Simulation summary

P-copper tungsten sulfide, sheet, thickness 1 layer by HSE06 → VBM depth below vacuum 6.4 eV
HfO$_{2}$ (hafnium oxide) (P4$_{2}$/nmc, no. 137), (100) slab, 5.3 Å slab by LDA → VBM depth below vacuum 4.9 eV